| Compound | Space group | System | Functional | Remark | Magnetic moment per atom [μ_B/atom] |
|---|---|---|---|---|---|
| CdI2-type VBr2 | P-3m1 | - | HISS | not the ground state | 1.00 |
| manganese rhodium gold antimonide (Mn4RhAu3Sb4) | #215 | - | LDA | - | 1.49 |
| tetragonal Sr2FeMoO6(100) slab | #87 | film 8.3 angstroms in thickness | PBEsol | - | 0.40 |
| holmium vanadium oxide (HoVO4) | #88 | (001) face, film 11.1 angstroms in thickness | HSE12s | - | 0.67 |
| LiCrGe2O6(001) slab | #15 | film 10.2 angstroms in thickness | HSE12 | - | 0.30 |
| PdNi4 | I4/m | (110) surface, 4.0 Å film | r2SCAN | - | 0.77 |
| Co-Ni-Cu compound Co2NiCu | #119 | - | HSE12s | - | 1.22 |
| Nb-Mo-Co compound NbMoCo4 | #164 | (10-10) face, film 8.1 angstroms in thickness | r2SCAN | doubtful | 1.00 |
| K2NiO2 | I4/mmm | (110) surface, 5.5 Å film | r²SCAN+rVV10 | - | 0.40 |
| U-Ni-In compound U2Ni2In | #127 | - | LDA | - | 0.40 |
| FeRhCoGa | F-43m | - | r2SCAN | - | 1.25 |
| lanthanum iron iridium silicide (LaFeIrSi2) | #119 | (100) face, film 12.2 angstroms in thickness | r²SCAN+rVV10 | doubtful | 0.22 |
| Mn-Pt-Zn compound Mn2Pt5Zn | #55 | (100) face, film 10.9 angstroms in thickness | PBEsol | - | 1.08 |
| B1 NpSe(110) slab | - | film 8.0 angstroms in thickness | LDA | - | 2.21 |
| Mn-Ga-Sn compound MnGaSn | - | film, in (001) orientation,, ca. 12 Å thick, outermost tin exchanged for indium | LDA | - | 0.74 |
| VMoSe3Te | Imm2 | - | r²SCAN+D3(BJ) | - | 0.17 |